Calculated properties

Within ωB97X-D3(BJ), the pre-reaction complex of the gas-phase reaction HfCl₄ + SiH₃OSiOSiH₃ → Hf(SiCl(OSiH₃)₂)Cl₃ (singlet; second reactant: a molecular model of a twofold Si, which is a silylene; surface modeled: silica) is found to have a ΔS(298 K, 1 bar) relative to separated reactants of -194.8 J/(mol K), a r_Hf–O (extra reactant–reactant bond) of 2.19 Å, a Mayer bond order of the extra hafnium–oxygen bond connecting the two reactant fragments of 0.45, a r_Hf–H (extra reactant–reactant bond) of 2.27 Å, a Mayer bond order of the extra hafnium–hydrogen bond connecting the two reactant fragments of 0.18 and a net charge of the first reactant fragment from Hirshfeld population analysis of -0.10 e. An O atom (bonded to 1 In and 3 Zn; 3.39 Å from the defect) at an O vacancy (charge 0; the missing O was bonded to 4 In; nearest metals In at 1.9 Å, In at 2.1 Å, In at 2.2 Å, In at 2.4 Å and Zn at 3.5 Å) in amorphous InZnO_x (In/Zn = 1/1) was studied in DFT (r2SCAN) (remark: such values missed their lab check; a learned potential made the glass; it may ionize in a larger cell), where its ¹⁷O quadrupolar coupling constant C_Q equals -1.07 MHz and its asymmetry parameter η of the electric field gradient tensor equals 0.18. Within ωB97X-D3(BJ), gaseous Zn(SiCl3)(C2H5) is found to have a permanent electric dipole moment (μ) of 2.83 D. Within harmonic transition-state theory on rev-vdW-DF2, the reaction CH3N(CH)CH3* → CH3N(C)CH3* + H* on W(110) (remark: this method missed its lab check on barriers) is found to have a log10 of the forward rate coefficient in s⁻¹ at 200 °C of 10.2, a log10 of the forward rate coefficient in s⁻¹ at 300 °C of 10.8, a log10 of the forward rate coefficient in s⁻¹ at 400 °C of 11.2 and a base-10 logarithm of the per-site reverse rate constant in s⁻¹ at 300 °C and unit coverages of 4.7.